DFT results

At the PET-OMAD-S+D3(BJ) (machine-learned potential) level, In2GaAl2BAs6 in P1 (P1 order with 55% unlike pairs) shows an energy relative to the Cm ordering with 30% unlike pairs of 0.347 meV per atom.